the gas-phase reaction Al(CH3CH(CH2)CH3)Cl2 → Al(CH3)Cl2 + CH3CHCH2 / ωB97M-V//PBE0-D3(BJ) (remark: this method missed its lab check on main-group barriers) / ΔH‡ at 298 K for one step: 148.2 kJ mol⁻¹
MgNi2Sn intermetallic in Fm-3m, r2SCAN structure / LAK + Boltzmann transport with a constant relaxation time (remark: the same calculation in r2SCAN missed its lab check on Hall coefficients for a constant mean free path) / ordinary Hall coefficient for ωcτ ≪ 1 at 295 K (RH < 0 for electrons): 0.376 ×10⁻¹⁰ m³/C
gas-phase reaction TiCl3(OSiH3) → TiCl3 + OSiH3 / a collision-limit estimate on r2SCAN-D4//PBE0-D3(BJ) (remark: not checked against measurements) / upper bound on log10(k∞/s⁻¹) at 200 °C: -32.5 / upper bound on log10(k∞/s⁻¹) at 300 °C: -23.6 / upper bound on log10(k∞/s⁻¹) at 400 °C: -17.3
the gas-phase dissociative electron attachment e⁻ + CuCl(PH3) → Cu(PH3)⁻ (as loosely held pieces) + Cl / CCSD(T)//ωB97X-D3(BJ) (remark: not checked against measurements) / reaction threshold energy from thermochemistry at 0 K: 4.17 eV
alpha-quartz SiO2 in P3_221, Pt_i, net spin 1 μB at charge -1 and 0 μB at charge -2, in a metastable form at charge -2 / HISS (remark: one charge is never the lowest (negative U); such values missed their lab check) / FWHM at 0 K of the luminescence from hole capture by a centre of charge -2: 0.54 eV
ZnInGaO4 in R3m, Co on In's site, ordered model, neutral, 1e20 defects/cm³ / HSE06 (partly with r2SCAN force constants) + T-matrix and Boltzmann transport (remark: the same calculation in r2SCAN missed its lab check; the real, disordered material conducts heat much less well) / mean phonon-defect scattering rate τ⁻¹ at 0.5 THz from the mass perturbation VM alone: 0.0034 ns⁻¹ / mean phonon-defect scattering rate τ⁻¹ at 1 THz from the mass perturbation VM alone: 0.051 ns⁻¹ / mean phonon-defect scattering rate τ⁻¹ at 1.5 THz from the mass perturbation VM alone: 0.27 ns⁻¹ / mean phonon-defect scattering rate τ⁻¹ at 2 THz from the mass perturbation VM alone: 0.71 ns⁻¹ / mean phonon-defect scattering rate τ⁻¹ at 3 THz from the mass perturbation VM alone: 10 ns⁻¹ / mean phonon-defect scattering rate τ⁻¹ at 4 THz from the mass perturbation VM alone: 13 ns⁻¹
fluorine-terminated m-HfO2(-111) with a F surface density of 18.3 nm⁻², reaction Hf(dmae)2* + 2 F* → Hf vacancy + HfF2(dmae)2(g) (dmae = 2-dimethylaminoethoxide) at a top Hf atom (originally bonded to already come out onto the surface, 6.3 Å from its site, and has 6 F), in a rebuilt form of the surface, 1.31 nm² cell / rev-vdW-DF2//r2SCAN+rVV10 (remark: not checked against measurements; includes a rearrangement of the surface; the last uptake includes an O atom's return to its site; the surface has many rebuilt forms, and lower ones may exist; the surface is metastable, as it has a lower form) / desorption energy of the volatile etch product: 3.32 eV
layer of Si adatoms on the Si-terminated (10-12) surface of NbSi2, 1.53 nm² cell / rev-vdW-DF2 (remark: not checked against measurements; at best metastable in rev-vdW-DF2) / integral formation energy per adsorbate at 15.6 nm⁻², SiH4(g)/H2(g) references: -0.14 eV
Cu in Fm-3m, W diffusing by the vacancy mechanism, on Cu's site, paired with a vacancy of Cu / DFT-r2SCAN / QTAIM (Bader) net atomic charge of W at the saddle point: 0.64 e / transition-state tungsten magnetic moment: 0.51 μ_B / relaxation volume ΔV_rel at the transition state: 1.0 Å³ / shortest W–Cu separation in the transition-state geometry: 2.42 Å
sinoite (Si2N2O), C_N, charge -1, C1 symmetry, atom: the defect's C, with 3 Si as neighbours / RPBE at r2SCAN's lattice / highest local vibrational mode (LVM) frequency with only this atom allowed to move: 1005 cm⁻¹
Li/Sc co-substituted wurtzite ZnO with cation-site fractions of 25% Li and 25% Sc, stress-free, one quasi-random Zn24Li12Sc12O48 cell / DFT-r2SCAN (remark: the same calculation in r2SCAN+rVV10 missed its lab check) / high-frequency dielectric constant perpendicular to the c axis: 3.75 / electronic contribution-only relative permittivity ε∞,33, 3 ∥ c: 3.83
a 4-atom W cluster on monolayer WS2, unreacted with the surface / rev-vdW-DF2 (remark: the same calculation in r2SCAN+rVV10 missed its lab check; rests on an intact structure that is metastable against reacting with the surface) / energy of the heaped or upright form less the flat-lying form: -1.17 eV
step with initial state cyclo[C(C(CH2)2)CHCHC(CH3)CHCH]* and final state cyclo[C(C(CH2)2)CCHC(CH3)CHCH]* + H* on Ru (10-15) / optB88-vdW//rev-vdW-DF2 (remark: the same calculation in rev-vdW-DF2 missed its lab check) / activation barrier relative to the adsorbed reactant: 0.76 eV
gas-phase ion-pair formation e⁻ + GeH2(OMe) → GeH(OMe)⁺ + H⁻ + e⁻ / B2GP-PLYP-D3(BJ)//ωB97X-D3(BJ) (remark: not checked against measurements) / reaction threshold energy from thermochemistry at 0 K: 9.88 eV
bare AlN(10-10), surface Al atom (bonded to 3 N, and to Cl of the adsorbate; level with the adsorbate-free surface's top heavy atom) beside intact adsorbed AlMe2Cl, coverage 1.08 per nm² / PBEsol ΔSCF on r2SCAN+rVV10 geometries (remark: its lab check passed, but had no case like this; its calibration, in a metal, may not carry over; at best metastable, as a reacted form is lower) / Al 2p3/2 core-electron binding energy (CEBE) from the adsorbate-free substrate's vacuum level on a scale anchored to one measured line: 78.07 eV
RuH(PF3)3* dissociation to RuH(PF3)2* + PF3* on RuAl(100)-Al / harmonic transition-state theory on RPBE//rev-vdW-DF2 (remark: only an estimate, as no saddle converged) / log10 of the forward rate coefficient in s⁻¹ at 200 °C: 6.3 / log10 of the forward rate coefficient in s⁻¹ at 300 °C: 7.5 / log10 of the forward rate coefficient in s⁻¹ at 400 °C: 8.4
reaction Ru(chd)(CO)3(g) → Ru(s) + 11/2 C(s) + 3/2 CO2(g) + 2 CH4(g), chd: 1,3-cyclohexadiene / r2SCAN+rVV10//rev-vdW-DF2 (remark: this method missed its lab check, putting depositions too far uphill) / ΔE_rxn (electronic): -3.72 eV / Gibbs reaction energy at 200 °C, all gases at 1 bar each: -5.10 eV / Gibbs reaction energy at 300 °C, all gases at 1 bar each: -5.36 eV / Gibbs reaction energy at 400 °C, all gases at 1 bar each: -5.61 eV
pristine Cu-terminated (20-1) surface of C2/m CuAl, cut with its top layer 0.84 Å above the next (Al) layer, primitive surface cell, cell with β = 125° / PBEsol + Boltzmann transport (remark: the same calculation in r2SCAN missed its lab check on pure metals) / diffuse scattering fraction 1 - p (0 for specular scattering): 0.680 / resistivity increase due to surface scattering times film thickness, per surface, for thick films, averaged over the direction of current flow: 15.94 μΩ cm nm / (ρ_film − ρ0)·t/2 for a thick film with two identical surfaces, j ∥ [010]: 8.31 μΩ cm nm / (ρ_film − ρ0)·t/2 for a thick film with two identical surfaces, j ∥ [102]: 23.52 μΩ cm nm / 1 - p, unrelaxed (0 for a specular surface): 0.683 / (ρ − ρ_bulk)·d per surface of a thick film in the fully diffuse limit: 23.45 μΩ cm nm
zinc-blende AlAs in F-43m, Si on Al's site, charge +1, no free-carrier scattering, 1e20 defects/cm³ / PBEsol (partly with r2SCAN force constants) + T-matrix and Boltzmann transport (remark: the same calculation in r2SCAN missed its lab check on dopants that give free carriers) / mean phonon-defect scattering rate τ⁻¹ at 0.5 THz from the mass perturbation VM alone: 4.3e-06 ns⁻¹ / mean phonon-defect scattering rate τ⁻¹ at 1 THz from the mass perturbation VM alone: 8e-05 ns⁻¹ / mean phonon-defect scattering rate τ⁻¹ at 1.5 THz from the mass perturbation VM alone: 0.00054 ns⁻¹ / mean phonon-defect scattering rate τ⁻¹ at 2 THz from the mass perturbation VM alone: 0.0033 ns⁻¹ / mean phonon-defect scattering rate τ⁻¹ at 3 THz from the mass perturbation VM alone: 0.021 ns⁻¹ / mean phonon-defect scattering rate τ⁻¹ at 4 THz from the mass perturbation VM alone: 0.019 ns⁻¹
gaseous NbCl3, 10 Pa in 100 Pa of N2 / unimolecular rate theory on CCSD(T)//PBE0-D3(BJ) (remark: the same calculation in ωB97M-V missed its lab check on main-group rates) / log k upper limit (base 10, k in s⁻¹) for total one-step unimolecular decomposition at 100 °C: -42.6 / log k upper limit (base 10, k in s⁻¹) for total one-step unimolecular decomposition at 200 °C: -30.9 / log k upper limit (base 10, k in s⁻¹) for total one-step unimolecular decomposition at 300 °C: -23.3 / log k upper limit (base 10, k in s⁻¹) for total one-step unimolecular decomposition at 400 °C: -18.1
clean alpha-Al2O3 (0001), ordered monolayer of the thiol C12H26S (R-SH → RS* + H*, R = dodecyl, H* on a surface anion), 5.11 molecules per nm², 1 per cell / rev-vdW-DF2 (remark: not checked against measurements) / per-molecule reaction energy ΔEr (from the uncoated surface and gaseous reactant, ΔEr < 0 favorable): -2.32 eV / reaction energy per unit area relative to the uncoated surface and gas-phase molecules (negative = favorable): -11.8 eV/nm²
the gas-phase ion-pair formation e⁻ + YCl3(NCMe) → YCl2(NCMe)⁺ + Cl⁻ + e⁻, NCMe: acetonitrile / PBE0-D3(BJ)//ωB97X-D3(BJ) (remark: not checked against measurements) / reaction threshold energy from thermochemistry at 0 K: 7.26 eV
beta-Ga2O3, nearest-neighbor Si_Ga–H_i pair, charge 0, on the Ga site with 4 O at 1.84 to 1.87 Å, atom: O with 1 Si at 1.73 Å and 3 Ga at 2.06 to 2.26 Å, 1.7 Å from the defect / DFT-r2SCAN / ground-state partial charge on oxygen from Bader analysis: -1.47 e / Δq_Bader(O) relative to the pristine bulk: -0.16 e
polar orthorhombic (Pca21) ZrO2 with La on 6.25% of the cation sites, Ti on 3.12% of the cation sites and compensating vacancies on 1.56% of the O sites, stress-free, one quasi-random Zr29La2TiO63 cell, lowest unconstrained path found for polarization reversal in 32 formula units / DFT (LDA) (remark: not checked against measurements) / energy barrier for polarization reversal: 10.4 meV per formula unit
the aqueous cleavage of the Ge-H bond of Ge(GeH3)2(OH)-H (a cluster model of germanium) by F⁻, 3 further explicit waters, etchant at 1 mol/L, direct path with no adduct / ωB97M-V/C-PCM//B3LYP-D4 (remark: this method missed its lab check; the change with temperature is unreliable; rough, as its top isn't a saddle; ωB97M-V's barriers for Ge and SiGe are far above those from measured etch rates) / log₁₀(k_TST/s⁻¹) per bond (80 °C, [etchant] = 1 M): -9.8
GaSb (gallium antimonide) in F-43m, perfect 0° (screw) dislocation, Burgers vector 1/2⟨110⟩, line along ⟨110⟩, lowest core structure found, dipole array with cores 21 Å apart / DFT-r2SCAN (remark: not checked against measurements) / shortest Ga-Sb bond length at the dislocation core: 2.60 Å / largest Ga–Sb bond distance in the core region: 2.80 Å / Sb-Sb bond length at the dislocation core: 2.91 Å / Ga-Ga bond length at the dislocation core: 2.52 Å
decomposition C2H5* → CH3CH* + H* over Al-terminated γ-TiAl(110) / r2SCAN+rVV10//rev-vdW-DF2 (remark: not checked against measurements; the slab's lower magnetic state isn't used) / reaction energy for separately adsorbed reactants and products: -0.65 eV
polar orthorhombic (Pca21) Hf0.5Zr0.5O2 with Gd on 3.12% of the cation sites and F on 1.56% of the anion sites, stress-free, one quasi-random Zr16Hf15GdO63F cell, uniform polarization reversal with oxygen crossing the cation planes, through Pbcm / DFT (LDA) (remark: not checked against measurements) / energy barrier for polarization reversal: 144.8 meV per formula unit / reaction energy of polarization switching, E_final − E_initial, without dopant rearrangement: 0.5 meV per formula unit / Ps along c (ΔP/2): 65.8 μC/cm2
BaTiO3 perovskite containing 1 titanium vacancy and 2 oxygen vacancies per 8 formula units, lowest arrangement found, stress-free / r2SCAN+rVV10 (remark: not checked against measurements) / energy relative to 0.875 perovskite BaTiO3 + 0.125 rock-salt BaO: 282.5 meV per formula unit
elementary step *TiCl4 → *TiCl3 + *Cl on the Si/Ti-terminated (131) facet of TiSi2 (C54 structure, a < b < c) / optB88-vdW//rev-vdW-DF2 (remark: the same calculation in rev-vdW-DF2 missed its lab check; the saddle has no imaginary mode on a rigid slab; it probably has a faster way to split) / activation barrier relative to the adsorbed reactant: 0.08 eV / energy of the activated complex relative to the reactant in the gas phase: -3.17 eV
bare Rh(111), reaction BCl3 → BCl2* + Cl* (dissociative adsorption), 0.99 nm² cell / r2SCAN+rVV10 (remark: r2SCAN+rVV10's magnetism here may be an artefact) / Bader charge of the reacting B atom at the transition state: 1.44 e / Bader charge of the reacting Cl atom at the transition state: -0.45 e
H2O adsorbed on bare Ni(100), coverage 1.04 per nm², intact / r2SCAN+rVV10 in VASP (remark: this method missed its lab check) / Ead (negative values indicate attraction to the surface): -0.73 eV